- Au1 Ni1 Pd1 Ti1 in I-4m2, no. 119, (100) facet, 11.5 Å film: r2SCAN+rVV10 γ_surf 2.4 J m⁻²